Computed values

Q: What does HSE06 give for hexagonal Nb2TaN3 (space group P-62c)?
A: The E_f is -1.30 eV atom⁻¹.

Task: estimate the PET-OMat-S (machine-learned potential) result for orthorhombic W2Ti2C3 (space group Imm2).
Answer: frequency of the lowest Γ-point optical mode (negative values denote imaginary frequencies) 111.3 cm-1

Q: What does HISS give for trigonal ordered LiTaSe0.5S1.5 (space group P3m1) (+0.75% strain applied along the [1-100] axis)?
A: The calculated minimum vertical band gap is 1.742 eV.

Task: estimate the rMS-RPBEl result for monoclinic ordered Mg0.6Zn0.2Cd0.2 (space group Cm).
Answer: average volume per atom 21.4 A^3/atom